Calculated properties

[r2SCAN] Nb2 Ru2 Y1 (#139): unscreened intraband plasma energy = 3.65 eV, unscreened plasma energy (minimum over polarisation directions) = 3.52 eV, lowest plasmon frequency = 13.53 eV, solar energy absorption of an opaque layer = 47 %, visible light transmission (VLT) through a 10 nm film = 24 %, hyperbolic bandwidth = 0.00 eV
[r2SCAN] Ag6 In1 (#148): unscreened intraband plasma energy = 7.94 eV, unscreened plasma energy (minimum over polarisation directions) = 7.78 eV, quasi-static Q_LSPR (−ε1/ε2) at 633 nm = 3.8, solar energy absorption of an opaque layer = 15 %, visible light transmission (VLT) through a 10 nm film = 47 %, hyperbolic bandwidth = 0.00 eV
[r2SCAN] Ag2 Mg3 Pt1 (#164): unscreened intraband plasma energy = 7.24 eV, unscreened plasma energy (minimum over polarisation directions) = 7.12 eV, quasi-static Q_LSPR (−ε1/ε2) at 633 nm = 1.2, solar energy absorption of an opaque layer = 19 %, visible light transmission (VLT) through a 10 nm film = 32 %, hyperbolic bandwidth = 0.00 eV
[r2SCAN] Cu3 Y2 Zn5 (#115): unscreened intraband plasma energy = 5.86 eV, unscreened plasma energy (minimum over polarisation directions) = 3.97 eV, lowest plasmon frequency = 12.88 eV, quasi-static Q_LSPR (−ε1/ε2) at 633 nm = 1.7, solar energy absorption of an opaque layer = 25 %, visible light transmission (VLT) through a 10 nm film = 45 %
[r2SCAN] P1 Pd6 (#14): unscreened intraband plasma energy = 3.30 eV, unscreened plasma energy (minimum over polarisation directions) = 3.17 eV, quasi-static Q_LSPR (−ε1/ε2) at 633 nm = 0.35, solar energy absorption of an opaque layer = 37 %, visible light transmission (VLT) through a 10 nm film = 26 %, hyperbolic bandwidth = 0.00 eV
[r2SCAN] Ge1 S3 Sc8 Se4 (#166): unscreened intraband plasma energy = 3.71 eV, unscreened plasma energy (minimum over polarisation directions) = 2.88 eV, lowest plasmon frequency = 18.63 eV, solar energy absorption of an opaque layer = 51 %, visible light transmission (VLT) through a 10 nm film = 54 %, hyperbolic bandwidth = 0.14 eV
[r2SCAN] MgMn2Pd5 (I4/mmm): unscreened intraband plasma energy = 3.51 eV, quasi-static Q_LSPR (−ε1/ε2) at 633 nm = 0.19, solar energy absorption of an opaque layer = 38 %, visible light transmission (VLT) through a 10 nm film = 17 %, hyperbolic bandwidth = 0.00 eV, mean imaginary part of the interband dielectric function from 800 to 2500 nm = 44
[r2SCAN] Au2 In3 Sr3 (#63): unscreened intraband plasma energy = 2.99 eV, unscreened plasma energy (minimum over polarisation directions) = 2.14 eV, lowest plasmon frequency = 10.20 eV, quasi-static Q_LSPR (−ε1/ε2) at 633 nm = 0.33, solar energy absorption of an opaque layer = 41 %, visible light transmission (VLT) through a 10 nm film = 33 %